Calculated properties

Within LAK, cubic Ni₂AuIn [Pm3̄m, #221] is found to have a near-Fermi-level density of states (DOS, window half-width ≈ 0.4 eV) of 0.570 states/eV per atom.
Within mTASK, rhombohedral ordered Hf₀.₇₅Ti₀.₂₅Fe₂ [R3m, #160] ((101̄0) in-plane biaxial strain of +1.5%) (remark: doubtful) is found to have a near-Fermi-level density of states (DOS, window half-width ≈ 0.4 eV) of 0.463 states/eV per atom, a spin polarisation of the electronic states near the Fermi level of -6.38 % and a maximum local spin moment of 2.557 Bohr magnetons.
LaCuS3 [R-3c] was studied in LAK, where its near-Fermi-level density of states (DOS, window half-width ≈ 0.4 eV) equals 0.376 states/eV per atom.
Within HSE06, Y4RuNi3 [I4/mmm] (I4/mmm order with 50% unlike pairs) is found to have a near-Fermi-level density of states (DOS, window half-width ≈ 0.4 eV) of 0.481 states/eV per atom.
Within PBEsol, CoZr4N5 [I4/m] (spins alternating (001) planes) is found to have a near-Fermi-level density of states (DOS, window half-width ≈ 0.4 eV) of 0.355 states/eV per atom and a maximum local spin moment of 2.012 Bohr magnetons.
trigonal BaAlAsPO₈ [P3m1, #156] was studied in r2SCAN+D4, where its near-Fermi-level density of states (DOS, window half-width ≈ 0.4 eV) equals 0.528 states/eV per atom.
monoclinic ZrTi₂SnTe₈ [P2, #3] was studied in MGGAC, where its near-Fermi-level density of states (DOS, window half-width ≈ 0.4 eV) equals 0.340 states/eV per atom.
orthorhombic InLiO [Pmmm, #47] (pressurized to 2.5 GPa) was studied in PBEsol, where its near-Fermi-level density of states (DOS, window half-width ≈ 0.4 eV) equals 0.164 states/eV per atom.
monoclinic InB₅P₃As₃ [Cm, #8] (+3% shear, axes [100] and [010]) was studied in BEEF-vdW, where its near-Fermi-level density of states (DOS, window half-width ≈ 0.4 eV) equals 0.122 states/eV per atom, its energy difference ΔE with respect to the unstrained lattice equals 3.377 meV/atom and its shear stress equals 2.418 GPa.
Within LDA, trigonal ordered Ta₀.₅Nb₀.₅S₂ [P3̄m1, #164] ((0001)-plane biaxial strain: +2%, cell clamped out of plane) is found to have a near-Fermi-level density of states (DOS, window half-width ≈ 0.4 eV) of 0.719 states/eV per atom.
Within MS0, hexagonal Mn₃Se₄ [P6₃/m, #176] (alternating spin-up and spin-down (0001) planes) is found to have a near-Fermi-level density of states (DOS, window half-width ≈ 0.4 eV) of 0.451 states/eV per atom and a maximum local spin moment of 4.035 Bohr magnetons.
ZrVN2 [P3m1] (-1% biaxial strain in the (0001) plane) was studied in LDA, where its near-Fermi-level density of states (DOS, window half-width ≈ 0.4 eV) equals 0.622 states/eV per atom.
Within r2SCAN, orthorhombic HfPt₆Ag [Cmmm, #65] (P4/mmm site ordering) is found to have a near-Fermi-level density of states (DOS, window half-width ≈ 0.4 eV) of 0.759 states/eV per atom.
Within PBEsol, triclinic AgAuIn₂Te₈ [P1̄, #2] is found to have a near-Fermi-level density of states (DOS, window half-width ≈ 0.4 eV) of 0.510 states/eV per atom.
Within PBEsol, orthorhombic Cu₂PtNiAl₄ [Pmmm, #47] is found to have a near-Fermi-level density of states (DOS, window half-width ≈ 0.4 eV) of 0.250 states/eV per atom and a configurational energy (P4/mmm ordering taken as zero) of 10.03 meV/atom.
triclinic C₄N₅S₃ [P1̄, #2] (uniaxial [010] strain of -2%) was studied in rVV10, where its near-Fermi-level density of states (DOS, window half-width ≈ 0.4 eV) equals 0.187 states/eV per atom, its energy difference ΔE with respect to the unstrained lattice equals 0.414 meV/atom and its uniaxial stress (tension positive) equals -0.430 GPa.
Within rev-vdW-DF2, trigonal Mo₂Re₂S₇Se [P3m1, #156] (pressurized to 2 GPa) is found to have a near-Fermi-level density of states (DOS, window half-width ≈ 0.4 eV) of 0.467 states/eV per atom.
Within r2SCAN+rVV10, trigonal NbMo₃SSe₇ [P3m1, #156] ((0001) in-plane biaxial strain of +1.6%) is found to have a near-Fermi-level density of states (DOS, window half-width ≈ 0.4 eV) of 0.218 states/eV per atom, an energy difference ΔE with respect to the unstrained lattice of 7.225 meV/atom and a half-trace of the in-plane stress tensor (compression negative) of 3.421 GPa.
Within LDA, orthorhombic Cu₃AgO₄ [Cmmm, #65] is found to have a near-Fermi-level density of states (DOS, window half-width ≈ 0.4 eV) of 0.562 states/eV per atom.
Cd6SnS3Se4 [Cm] (+1% biaxial strain in the (001) plane) was studied in r2SCAN, where its near-Fermi-level density of states (DOS, window half-width ≈ 0.4 eV) equals 0.053 states/eV per atom, its energy difference ΔE with respect to the unstrained lattice equals 1.368 meV/atom and its half-trace of the in-plane stress tensor (compression negative) equals 1.151 GPa.
Within HSE06, tetragonal MnCu₁₄Sn [P4/mmm, #123] is found to have a near-Fermi-level density of states (DOS, window half-width ≈ 0.4 eV) of 0.230 states/eV per atom, a spin polarisation of the electronic states near the Fermi level of 1.25 % and a maximum local spin moment of 4.443 Bohr magnetons.
triclinic W₆Mo₃Cr₃C₇N₅ [P1, #1] ((001) in-plane biaxial strain of -0.5%) was studied in HSE06, where its near-Fermi-level density of states (DOS, window half-width ≈ 0.4 eV) equals 0.253 states/eV per atom, its energy difference ΔE with respect to the unstrained lattice equals 1.252 meV/atom and its half-trace of the in-plane stress tensor (compression negative) equals -4.217 GPa.
HfTi3SiC2 [Cmcm] was studied in WC, where its near-Fermi-level density of states (DOS, window half-width ≈ 0.4 eV) equals 0.481 states/eV per atom.
hexagonal Tl₄SiC₄ [P6₃mc, #186] was studied in TASK, where its near-Fermi-level density of states (DOS, window half-width ≈ 0.4 eV) equals 0.157 states/eV per atom.
rhombohedral W₆AgSe₈ [R3̄, #148] was studied in PBEsol, where its near-Fermi-level density of states (DOS, window half-width ≈ 0.4 eV) equals 0.558 states/eV per atom.
tetragonal TiTa₂Mo [P4₂/mmc, #131] was studied in PBEsol, where its near-Fermi-level density of states (DOS, window half-width ≈ 0.4 eV) equals 1.312 states/eV per atom and its configurational energy (Fm3̄m ordering taken as zero) equals -3.078 meV/atom.
Sc4Ru3Pd [I4/mmm] was studied in PBEsol, where its near-Fermi-level density of states (DOS, window half-width ≈ 0.4 eV) equals 0.578 states/eV per atom.
Within vdW-DF-cx, monoclinic Pb₅Se₅S [C2/m, #12] is found to have a near-Fermi-level density of states (DOS, window half-width ≈ 0.4 eV) of 0.584 states/eV per atom.
tetragonal ScPdSb₂ [P4/nmm, #129] was studied in PBEsol, where its near-Fermi-level density of states (DOS, window half-width ≈ 0.4 eV) equals 0.586 states/eV per atom and its ω_max(Γ) of the simulation cell equals 183.6 cm-1.
Within LDA, rhombohedral Nb₆Cu₇ [R3̄m, #166] is found to have a near-Fermi-level density of states (DOS, window half-width ≈ 0.4 eV) of 0.994 states/eV per atom.
Within r2SCAN, PtTi [C2/m] is found to have a near-Fermi-level density of states (DOS, window half-width ≈ 0.4 eV) of 0.970 states/eV per atom and a relative total energy (P213 phase taken as zero) of -39.00 meV/atom.
Within BEEF-vdW, orthorhombic BaCaLi₂Bi₄ [Imma, #74] (remark: doubtful) is found to have a near-Fermi-level density of states (DOS, window half-width ≈ 0.4 eV) of 0.639 states/eV per atom.